Computed values

GGA-PBEsol run on PtRh7 in #225, Cu(Pt) defect, substituted fraction x = 1/4 finished: density of states within about 0.4 eV of the Fermi level = 1.386 states/eV per atom
r²SCAN run on filled beta-Mn-type Mo3NNi2, O(N) defect, substituted fraction x = 1/4 (remark: doubtful: the average over energy may be far from the value at the Fermi level itself, and can even change the other way) finished: density of states within about 0.4 eV of the Fermi level = 0.576 states/eV per atom
PET-OMat-S (machine-learned potential) run on Co4PdSc5 in #123 finished: energy of formation = -0.47 eV/atom
GGA-PBEsol run on Al4LaPd2Si in #129, neutral Vac(Pd) defect (8-fold site), vs. pure elements, 32 atoms/cell finished: defect formation energy = 3.06 eV
GGA-PBEsol run on BiNbZr2 in #123, (110) face, 12.9-Å-thick slab finished: work function = 4.13 eV
GGA-PBEsol run on KSbSr in #194 (remark: without LO-TO splitting) finished: top optical phonon = 146 cm-1
r²SCAN run on TiNb2C2 in C2/c, (110) surface, 13.3 Å film finished: surface energy = 3.21 J/m2
HSE run on N2NbZr in #186 finished: density of states within about 0.4 eV of the Fermi level = 0.339 states/eV per atom
HISS run on FeCoPtNi in I-4m2, (100) surface, 3.7 Å film (remark: doubtful: the cells may be in different spin or electronic states, so their differences needn't come from the stated change) finished: density of states within about 0.2 eV of the Fermi level = 0.192 states/eV per atom, spin polarisation near the Fermi level = 2.08 %
GGA-PBEsol run on Al2CoFe4 in #166, (0001) face, 17.3-Å-thick slab finished: surface energy = 3.18 J/m2
r²SCAN run on Ba2LaNbO6 in #148, Mo(Nb) defect, substituted fraction x = 1/4 finished: net spin moment of the cell = 0.999 μB, largest spin moment on one atom = 0.771 μB
WC run on CoMgSc2 in #123, (110) face, 4.4-Å-thick slab (remark: doubtful: it includes the strain energy of another functional's geometry) finished: surface energy = 1.31 J/m2
GGA-PBEsol run on Ba3Bi2Na3P in #157, neutral Vac(Bi) defect, vs. pure elements, 27 atoms/cell (remark: doubtful) finished: defect formation energy = 3.15 eV
GGA-PBEsol run on O12V6W in #148, (11-20) face, 8.9-Å-thick slab finished: work function = 3.76 eV
GGA-PBEsol run on Pb2CN2BrCl in Cm finished: mean electron mass = 0.66 m_e
mBEEF run on Co5NiGa6, (010) film, about 12 Å thick ({110} on the underlying cubic axes), with Fe for the outermost Co (remark: doubtful) finished: work function = 4.60 eV
HISS run on Co4Ni5 in #139, (001) face, 3.5-Å-thick slab (remark: doubtful: it includes the strain energy of another functional's geometry) finished: surface energy = 1.22 J/m2
r2SCAN+rVV10 run on ordered PtSe1.2Te0.8 in #2, neutral Vac(Pt) defect (next to 6 Te), 30-atom supercell finished: mean outward shift of the defect site's first shell of neighbours = -0.014 Å, largest shift of a host atom = 0.251 Å
r2SCAN+rVV10 run on GeHfNi in #62, (010) face, 9.6-Å-thick slab finished: work function = 4.47 eV
HSE run on FeGa3Nb2 in #194, (10-10) face, 4.4-Å-thick slab finished: net moment = 0.25 μB/atom
rev-vdW-DF2 run on 1T-titanium disulfide, freestanding sheet, 1 ML finished: cleavage energy = 0.39 J/m2
r2SCAN+rVV10 run on Ni5Cu6 in C2/m, (100) surface, 12.2 Å film finished: density of states within about 0.2 eV of the Fermi level = 1.134 states/eV per atom
vdW-DF-cx run on HfPt4S4Se6 in #12, neutral Vac(Se) defect (site 3 of 3), vs. pure elements, 30 atoms/cell (remark: doubtful: it includes the strain energy of another functional's geometry) finished: defect formation energy = 2.00 eV
mBEEF run on Ag5Al7Sr in #44 finished: density of states within about 0.4 eV of the Fermi level = 0.240 states/eV per atom
rVV10 run on PtSSe in Pm finished: density of states within about 0.4 eV of the Fermi level = 0.203 states/eV per atom
r²SCAN run on Be2Te3Zn in #9, Cu(Zn) defect, substituted fraction x = 1/6 finished: lattice constant a = 7.103 Å, lattice constant b = 12.28 Å, lattice constant c = 7.082 Å, mean distance from the doped site to its 4 nearest neighbours = 2.563 Å, change in volume per atom = -0.831 %
HSE03 run on BiLa3Sn4 in #140, neutral Vac(La) defect (8-fold site), 32-atom supercell finished: density of states within about 0.4 eV of the Fermi level = 0.448 states/eV per atom
r2SCAN+D3(BJ) run on Al3As3B5P5 in #156, Ti(Al) defect (site 2 of 3), substituted fraction x = 1/9 finished: substitution energy = 0.74 eV
r²SCAN run on FeRu5Sc6 in #12, Os(Ru) defect (site 1 of 3), substituted fraction x = 1/10 (remark: doubtful: the cells may be in different spin or electronic states, so their differences needn't come from the stated change) finished: lattice constant a = 7.869 Å, lattice constant b = 13.62 Å, lattice constant c = 4.489 Å
r²SCAN run on HfSe in P63/mmc finished: density of states within about 0.4 eV of the Fermi level = 0.330 states/eV per atom
GGA-PBEsol run on Al2InN4Y in #156, neutral In(i) defect, +3% biaxial strain in the (0001) plane of the ordered structure, 32-atom supercell finished: largest shift of a host atom = 2.210 Å
HSE run on hexagonal boron nitride finished: computed widest gap near the Fermi level = 5.521 eV, computed gap between filled and empty levels = 5.521 eV; vs experimental value: band gap 6.4 eV (hexagonal, approximate)